First-principles data

[Boltzmann equation in r2SCAN+rVV10] yttrium platinum bismuth [F-43m], temperature: 300 (remark: without scattering by electrons; metallic, and in good metals electrons carry most of the heat; the lattice part leaves out scattering by electrons, so may be too high): BTE-calculated mean phonon thermal conductivity κ_ph at 300 K using the r²SCAN functional = 7.18 W/mK, lowest principal lattice thermal conductivity at 300 K from the phonon Boltzmann equation with r2SCAN force constants = 7.18 W/mK, κ_ph anisotropy ratio (max/min, 300 K, r2SCAN-BTE) = 1.00
[Boltzmann equation in r2SCAN] AgSbSe [Pnma], temperature: 300: BTE-calculated mean phonon thermal conductivity κ_ph at 300 K using the r²SCAN functional = 0.82 W/mK, average phonon linewidth-to-frequency ratio at 300 K from the Boltzmann transport equation with r2SCAN = 5.76 %, Wigner coherence term as a fraction of the total lattice thermal conductivity at 300 K (r2SCAN, Boltzmann transport) = 11.12 %